{"compound": "CoPd", "space_group": "Pm-3m", "method": "DFT (PBE)", "enthalpy of formation [eV per atom]": 0.18}
{"compound": "RhNi3CuAl5", "space_group": "P4mm", "method": "DFT (PBEsol)", "enthalpy of formation [eV per atom]": -0.67}
{"compound": "PtPbSeTe", "space_group": "P4/mmm", "method": "r2SCAN+SOC", "enthalpy of formation [eV per atom]": -0.08}
{"compound": "Ti2TaNi6Pt3", "space_group": "Pmm2", "method": "AM05", "remark": "doubtful: it includes the strain energy of another functional's geometry", "enthalpy of formation [eV per atom]": -0.54}
{"compound": "C3Si", "space_group": "R3m", "method": "SevenNet-l3i5 (machine-learned potential)", "enthalpy of formation [eV per atom]": 0.50}
{"compound": "Ca6TiO8", "space_group": "Fm-3m", "method": "DFT (PBE)", "remark": "doubtful: it includes the strain energy of another functional's geometry", "enthalpy of formation [eV per atom]": -2.97}
{"compound": "Sr2HfSnO6", "space_group": "I4/m", "method": "DFT (PBEsol)", "remark": "doubtful: it includes the strain energy of another functional's geometry", "enthalpy of formation [eV per atom]": -2.87}
{"compound": "Nb2CuAl", "space_group": "Pmmm", "method": "LAK", "remark": "doubtful: it includes the strain energy of another functional's geometry", "enthalpy of formation [eV per atom]": -0.17}
{"compound": "KSb2", "space_group": "Fd-3m", "method": "MACE-MPA-0 (machine-learned potential)", "enthalpy of formation [eV per atom]": -0.24}
{"compound": "LiH2N", "space_group": "Fddd", "method": "vdW-DF-C09", "enthalpy of formation [eV per atom]": -0.67, "experiment": "LiH2N (I-4): formation enthalpy = -179.5 kJ/mol (single crystal, 298 K)"}
{"compound": "ordered In0.75Ga0.25Se", "space_group": "P3m1", "method": "DFT-LDA", "remark": "doubtful: it includes the strain energy of another functional's geometry", "enthalpy of formation [eV per atom]": -0.49}
{"compound": "GeBiSb3Se7", "space_group": "P3m1", "method": "rVV10", "enthalpy of formation [eV per atom]": -0.28}
{"compound": "ScAlGaN3", "space_group": "C2/c", "method": "PET-MAD-S 1.6 (machine-learned potential)", "enthalpy of formation [eV per atom]": -1.25}
{"compound": "ordered Re3Si0.5Ge0.5C", "space_group": "P4/mmm", "method": "DFT (PBE)", "enthalpy of formation [eV per atom]": 0.50}
{"compound": "Na2Ca6BiSbO12", "space_group": "R-3", "method": "SevenNet-l3i5 (machine-learned potential)", "enthalpy of formation [eV per atom]": -2.26}
{"compound": "Ge3Sn", "space_group": "P21/m", "method": "DFT (PBEsol)", "enthalpy of formation [eV per atom]": 0.08}